Simulation summary

NbMoCN (#160), on the lattice of NbZrCN by DFT-PBEsol => lowest Γ-point phonon frequency excluding acoustic modes (imaginary reported as negative) 129.8 cm-1
HfPdZn₄ (#123) by SCAN => calculated band gap Eg 0.00 eV
InAl₅As₃P₃ (#156) by hybrid DFT (HSE06) => cell volume per atom 22.5 Å³ per atom
V3CrSe8 (P-3m1) by hybrid DFT (HSE06) => magnetic moment 0.46 Bohr magnetons per atom
Ti₃MoRu₂ (#65) by DFT (LDA) (remark: doubtful: it includes the strain energy of another functional's geometry) => formation energy -0.53 eV/atom
Ti₂Rh (#139), -1% biaxial strain in the (100) plane by PET-MAD-S 1.6 (machine-learned potential) (remark: without LO-TO splitting) => maximum zone-center phonon frequency (no LO-TO splitting) 338 cm-1
Ta₂V₂GeSi (#99) by optB88-vdW => D(E) averaged from about 0.2 eV below to about 0.2 eV above EF 0.574 states/eV per atom
GeSiC₂ (#187), at 1.5 GPa by rev-vdW-DF2 => calculated band gap Eg 1.29 eV
CaRuO₄F (#12) by DFT-PBEsol => formation energy -1.72 eV/atom
LaSbO₃ (#160) by DFT-PBEsol => Debye temperature from elastic wave velocities 205.3 K
Hf₃TiS₈ (#12) by AM05 => cell volume per atom 20.7 Å³ per atom
ThNF (#166) by DFT-PBEsol => cell volume per atom 15.3 Å³ per atom